First-principles data

We ran r2SCAN on BaLaIr (P3m1) and found that its bulk resistivity × MFP, basal plane is 30.89 10⁻¹⁶ Ω m² and its product of resistivity and electron mean free path along the c direction is 40.08 10⁻¹⁶ Ω m².
When ZrSi$_{3}$C$_{4}$ (P$\bar{4}$m2) (on the lattice of TiSi3C4) is calculated with M08-SO, the calculated minimum direct band gap is 4.109 eV.
We ran rev-vdW-DF2 on WTe$_{2}$ (R3m) (-1.5% biaxial strain in the (0001) plane) and found that its strain energy per atom is 5.973 meV/atom and its mean in-plane stress (negative in compression) is -2.325 GPa.
When AuGa (P6$_{3}$/mmc) (on the lattice of AuSn) is calculated with PBEsol (remark: without LO-TO splitting), the highest phonon wavenumber at q = 0 (without LO–TO splitting) is 142 cm^-1.
We ran rev-vdW-DF2 on ScZn2Sb (I4/mmm) and found that its calculated band gap is 0.00 eV.
When CaTiPt2Sn (I-4m2) is calculated with HISS, the DOS within ~0.2 eV of E$_{F}$ is 0.538 states/eV per atom.
When TaAl (P213) is calculated with PET-OMat-S (machine-learned potential), the atomic volume is 17.3 Å³ per atom.
When InGa3P3Sb (R3m) is calculated with LDA (remark: doubtful: it includes the strain energy of another functional's geometry), the ΔE$_{f}$ is -0.20 eV/atom.
We ran r2SCAN+D3(BJ) on MgS (C2/m) and found that its calculated band gap is 3.60 eV.
When Ti$_{2}$ZrC$_{3}$ (Immm) (on the lattice of Ti2VC3) is calculated with PBEsol, the EPC constant λ is 0.157 and the electronic mean free path at T = 300 K is 32.00 nm.
We ran HISS on Hf$_{4}$NbMoC$_{6}$ (C2/m) and found that its DOS within ~0.4 eV of E$_{F}$ is 0.191 states/eV per atom.
We ran PET-OMat-S (machine-learned potential) on Sc2AsTe (P63/mmc) and found that its atomic volume is 23.0 Å³ per atom.
When ScInS$_{2}$ (R$\bar{3}$m) (-1.5% biaxial strain in the (0001) plane) is calculated with LDA, the calculated band gap is 0.27 eV.
We ran DD-RSH-CAM on ScAlN$_{2}$ (Pmmn) (-1.5% uniaxial strain along [100]) and found that its calculated minimum direct band gap is 2.237 eV.
When ScInAl2N4 (C2/m) (at 2 GPa) is calculated with PBEsol, the atomic volume is 10.0 Å³ per atom.
We ran PET-MAD-S 1.6 (machine-learned potential) on CdZn$_{3}$Se$_{4}$ (P$\bar{4}$3m) and found that its average lattice thermal conductivity at 300 K is 9.265 W/mK and its isotopically pure lattice thermal conductivity κ$_{pure}$ at 300 K, averaged over x, y and z is 9.575 W/mK.